{"compound": "OH-terminated SiO2(101) (α-cristobalite, single silanols, 4.9 OH nm⁻²)", "system": "etch step (*O)3Zr(OH) + HF(g) → (*O)3ZrF + H2O(g) (HF replacing OH; Zr in place of the reacting Si atom), 1.63 nm² cell", "method": "r2SCAN+rVV10", "remark": "this method missed its lab check on barriers; a barrierless path may exist; a higher saddle may lie on the way; the saddle covers only a later part of the step", "activation barrier (from the start of the path) [eV]": 0.40, "transition-state energy (relative to the separated reactants) [eV]": -1.21, "overall barrier (largest rise from any state to a later one, desorption included) [eV]": 1.09}
{"compound": "Si(100) (2×1) surface with two H per dimer, one on each dimer atom", "system": "reaction Si-H* + SiHCl3 → Si-SiHCl2* + HCl (ligand exchange on a hydrogen-ended surface), 1.18 nm² cell", "method": "r2SCAN+rVV10", "remark": "not checked against measurements", "activation barrier (from the adsorbed state) [eV]": 1.91, "transition-state energy (relative to the separated reactants) [eV]": 1.64, "reverse barrier (from the adsorbed products) [eV]": 1.19, "overall barrier (largest rise from any state to a later one, desorption included) [eV]": 1.91}
{"compound": "Co(0001) precovered with one monolayer of H in threefold fcc hollows", "system": "reaction BuSH → SBu* + H* (by S-H scission; BuSH = butanethiol), 0.84 nm² cell", "method": "optB88-vdW//r2SCAN+rVV10", "remark": "r2SCAN+rVV10 missed its lab check on barriers", "activation barrier (from the adsorbed state) [eV]": 1.05, "transition-state energy (relative to the separated reactants) [eV]": 0.36}
{"compound": "(0001) surface of β-Si3N4 with 6.0 OH and 6.0 NH groups per square nanometre", "system": "reaction O-H* + Ru(acac)3 → O-Ru(acac)2* + Hacac (Ru(acac)3 = tris(acetylacetonato)ruthenium), 1.50 nm² cell", "method": "HSE06-D3(BJ)//r2SCAN+rVV10", "remark": "r2SCAN+rVV10 missed its lab check on barriers; a lower, reacted state exists; the saddle covers only part of the step; the slab has a lower form", "activation barrier (from the adsorbed state) [eV]": 1.12}
{"compound": "amorphous WO3 surface bearing 4.1 OH groups per square nanometer, a model of the native oxide on W metal", "system": "reaction O-H* + MoO2Br2 → O-MoO2Br* + HBr, 1.46 nm² cell", "method": "r2SCAN+rVV10", "remark": "this method missed its lab check on barriers; one patch of a glass that a learned potential made", "activation barrier (from the adsorbed state) [eV]": 0.66, "transition-state energy (relative to the separated reactants) [eV]": -0.13}
{"compound": "bare ruthenium(0001)", "system": "reaction HfCp(NMe2)3 → C11H22HfN3* + H* (by C-H scission; HfCp(NMe2)3 = (cyclopentadienyl)tris(dimethylamido)hafnium) at a full inhibitor layer of CF3COOH (bound by CF3COOH → C2O2F3* + ½ H2; 6.3 per nm²), less one molecule per cell,, 1.57 nm² cell", "method": "optB88-vdW//r2SCAN+rVV10", "remark": "not checked against measurements; the adsorbed precursor is ionized, so this holds only at about one per cell", "activation barrier (from the adsorbed state) [eV]": 1.77}
{"compound": "bare tungsten(110)", "system": "reaction C5H7O2* + NH3 → Hacac + NH2* at a full inhibitor layer of acetylacetone (enol) (bound by Hacac → C5H7O2* + ½ H2; 2.7 per nm²), 1.48 nm² cell", "method": "RPBE//r2SCAN+rVV10", "remark": "r2SCAN+rVV10 missed its lab check on layers' densities and losses", "activation barrier (from the adsorbed state) [eV]": 0.90, "transition-state energy (relative to the separated reactants) [eV]": 1.30, "reaction energy (from the separated reactants to the adsorbed products) [eV]": 0.94, "reaction energy (from the separated reactants to the separated products) [eV]": -0.11, "desorption energy of the gaseous product [eV]": -1.05}
{"compound": "bare copper(111)", "system": "reaction SiMe3(OMe) → C4H11OSi* + H* (by C-H scission; SiMe3(OMe) = methoxytrimethylsilane), 0.88 nm² cell", "method": "rev-vdW-DF2//r2SCAN+rVV10", "remark": "r2SCAN+rVV10 missed its lab check on barriers", "activation barrier (from the adsorbed state) [eV]": 1.31, "transition-state energy (relative to the separated reactants) [eV]": 0.85}
{"compound": "otherwise H-passivated Ge(001)-2×1 surface", "system": "reaction Cl* + H* → HCl(g) (recombinative desorption) with one atom from each of two neighbouring top atoms that aren't dimerised (GeH-Cl and SnH-H), 2.56 nm² cell", "method": "HSE06-D3(BJ)//r2SCAN+rVV10", "remark": "r2SCAN+rVV10 missed its lab check on barriers; a lower path may exist", "activation barrier [eV]": 1.69, "reverse barrier (from the adsorbed products) [eV]": 1.58}
{"compound": "amorphous TiO2 surface of 4.1 OH/nm² carrying the O-MoCl4* product of the MoCl5 step O-H* + MoCl5 → O-MoCl4* + HCl", "system": "reaction MoCl4* + H2 → MoHCl3* + HCl, 1.46 nm² cell", "method": "optB88-vdW//r2SCAN+rVV10", "remark": "not checked against measurements; one patch of a glass that a learned potential made", "activation barrier (from the adsorbed state) [eV]": 1.27, "transition-state energy (relative to the separated reactants) [eV]": 1.15, "reaction energy (from the separated reactants to the adsorbed products) [eV]": 1.05, "reaction energy (from the separated reactants to the separated products) [eV]": 1.63, "reaction energy (from the separated reactants to the separated products, with the surface annealed) [eV]": 1.11, "desorption energy of the gaseous product [eV]": 0.58}
{"compound": "H-covered 4H-SiC(000-1) with bilayer steps, apart from the reacting sites", "system": "reaction Cl* + H* → HCl(g) (recombinative desorption) at two neighbouring atoms of a step's edge (Si-Cl and Si-H), 2.62 nm² cell", "method": "HSE06-D3(BJ)//r2SCAN+rVV10", "remark": "r2SCAN+rVV10 missed its lab check on barriers; a spin crossing wasn't calculated; no saddle was found", "activation barrier [eV]": 4.32}
{"compound": "a-Al2O3 (7.2 OH/nm²)", "system": "reaction O-[C3H9Si]* + Mo(NtBu)2(NMe2)2 → O-Mo(NtBu)2(NMe2)* + [C3H9Si]NMe2 (Mo(NtBu)2(NMe2)2 = bis(tert-butylimido)bis(dimethylamido)molybdenum) at a full inhibitor layer of (dimethylamino)trimethylsilane (bound by SiMe3(NMe2) + H* → SiC3H9* + C2H7N; 2.7 per nm²), 1.11 nm² cell", "method": "r2SCAN+rVV10", "remark": "not checked against measurements; crowded by its periodic images; one patch of a glass that a learned potential made; the slab has a lower form", "activation barrier (from the adsorbed state) [eV]": 2.21}
{"compound": "bare molybdenum(110)", "system": "reaction MoOF4 → MoF4* + O* at a full inhibitor layer of aniline (bound by aniline → C6H6N* + ½ H2; 2.6 per nm²), 1.54 nm² cell", "method": "r2SCAN+rVV10", "remark": "not checked against measurements; an unconfirmed saddle; the adsorbed precursor is ionized, so this holds only at about one per cell", "activation barrier (from the adsorbed state) [eV]": 1.08}
{"compound": "Cu2O(100) with 5.6 bridging OH/nm² (model of native copper oxide)", "system": "reaction SiMe3(NMe2) → SiMe3* + NMe2* (with further changes of bonds; SiMe3(NMe2) = (dimethylamino)trimethylsilane), 1.43 nm² cell", "method": "r2SCAN+rVV10", "remark": "this method missed its lab check on barriers", "activation barrier (from the adsorbed state) [eV]": 1.46, "transition-state energy (relative to the separated reactants) [eV]": 0.48}
{"compound": "(2×1)-reconstructed Si0.5Ge0.5(100) with each dimer atom capped by one H", "system": "reaction SiH4 → SiH3* + H* (opening one of the surface's Si-Ge bonds), 1.22 nm² cell", "method": "rev-vdW-DF2//r2SCAN+rVV10", "remark": "r2SCAN+rVV10 missed its lab check on barriers; one random arrangement of the alloy", "activation barrier (from the adsorbed state) [eV]": 1.93, "transition-state energy (relative to the separated reactants) [eV]": 1.73}
{"compound": "clean NiAl (110) facet", "system": "reaction H2 → H* + H*, 0.92 nm² cell", "method": "RPBE//r2SCAN+rVV10", "remark": "r2SCAN+rVV10 missed its lab check on barriers", "activation barrier (from the adsorbed state) [eV]": 0.13, "transition-state energy (relative to the separated reactants) [eV]": 0.43}